First-principles data

the reaction CH3CH2OH* → CH3CH2O* + H* on Ru(0001) precovered with 2.9 PF3 per nm², 1.02 nm² cell by optB88-vdW//rev-vdW-DF2 (remark: not checked against measurements) → reaction energy (each species adsorbed separately) -0.55 eV
Si(100)-(2×1), with one F on each dimer atom, etch step Cl(g) → Cl (on the site's own Si), with the surface's Si-Si parted (the first reaction of Cl• near the Si-Si dimer bond of (*Si)2(*SiF)SiF), 1.18 nm² cell by HSE06-D3(BJ)//r2SCAN+rVV10 (remark: not checked against measurements; the path was followed in a higher electronic state; without the halogen atom's spin-orbit coupling) → reaction energy (from the separated reactants to the product) -1.80 eV
amorphous phase of La₂Hf₂O₇, reaction La-O + H2O → La-OH + H-O of one molecule with one La-O bond, at one 2.5 Å La–O bond chosen for a low-energy product, with the attacked La bonded to 7 O and the leaving O bonded to 2 Hf and 1 La at 105° and 108° to the bond by rev-vdW-DF2 on r2SCAN+rVV10 geometries (remark: the same calculation in r2SCAN+rVV10 missed its lab check on reaction energies; a learned potential made the glass; other bonds change too; the search is unsure in glasses with a metal; the attacked bond doesn't fully break; the energy may include a settling of the glass) → reaction energy (from the free gas and the empty glass, negative if favourable) -1.55 eV
SiHF* → SiH* + F* on Si-terminated ZrSi₂(021) (c < a < b) by RPBE//rev-vdW-DF2 (remark: not checked against measurements) → reaction energy (each species adsorbed separately) -0.21 eV
reaction Hf(CH3NCH2)(N(CH3)2)3* → Hf(N(CH3)2)3* + CH3NCH2* on Si-terminated HfSi(210) (axes b < c < a) by optB88-vdW//rev-vdW-DF2 (remark: this method puts whole depositions too far uphill) → reaction energy (each species adsorbed separately) 0.00 eV
CH₃NH₂* → CH₃* + NH₂* on Al-terminated Ni₂Al₃(10-11) by optB88-vdW//rev-vdW-DF2 (remark: not checked against measurements) → reaction energy (each species adsorbed separately) -1.63 eV
the reaction CHCHCCHCH* + O* → CHCHCCHC* + OH* on Ir(100) by RPBE//rev-vdW-DF2 (remark: not checked against measurements) → reaction energy (each species adsorbed separately) 0.42 eV
AlH(CH₃)₂* → Al(CH₃)₂* + H* step on Al-terminated RuAl(100) at a PF₃ precoverage of 1.9 nm⁻², slab area 1.07 × 10⁻¹⁴ cm² per cell by optB88-vdW//rev-vdW-DF2 (remark: this method puts whole depositions too far uphill; it may split as it lands) → reaction energy (each species adsorbed separately) 0.50 eV